Calculated properties

Q: What does AM05 give for Al7As5Sb2 in I-4m2, No. 119?
A: The electron band mass is 0.17 m₀.

Task: estimate the GGA-PBEsol result for CsAuICl in Cm, No. 8.
Answer: electron band mass 0.64 m₀

Task: estimate the r2SCAN meta-GGA result for Mg2Zn3Se3S2 in Cm, No. 8.
Answer: electron band mass 0.19 m₀

Q: What does rVV10 give for Pb4Br4I3Cl in Cm, No. 8?
A: The electron band mass is 0.39 m₀.